Simulation summary

When Ge1 O4 Pb1 Sr1 [P2_12_12_1] is calculated with derived from a search for surface states (r2SCAN), the semilocal E_g(surface)/E_g(bulk) is 88 %.
When Bi1 Ca2 O6 P1 [Cmc2_1] is calculated with DD-r2SCANH with spin-orbit coupling, the theoretical band gap is 5.63 eV.
When the (111) face of Pd3 Se4 [Fd-3m] is calculated with r²SCAN, the surface energy is 0.51 J m-2.
When Y3SbO6 [R-3] is calculated with r²SCAN, the ρ_calc is 5.29 g/cm^3, the energy relative to competing phases is 192 meV/atom and the atomisation energy per atom is 6.31 eV atom⁻¹.
We ran r2SCAN+U on a neutral O vacancy in As2 Ni3 O8 [Cmce] (O-rich) and found that its formation energy E_f is 2.83 eV.
We ran r²SCAN on the (011) surface of ZrVCo [Amm2] and found that its surface energy is 2.26 J m-2.
When MgSc10Hf4O24 [P-1] (no spin) is calculated with r²SCAN, the formation energy is -3.75 eV atom⁻¹.
When Ca3WO6 [R3] is calculated with r2SCAN+rVV10, the shear elastic modulus is 59 GPa and the Young's modulus is 152 GPa.